Computed values

Compound & Symmetry & Theory & Remark & ΔEf [eV atom⁻¹] \\
\hline
Sn2GeSi & No. 11 & optB86b-vdW & doubtful: it includes the strain energy of another functional's geometry & 0.08 \\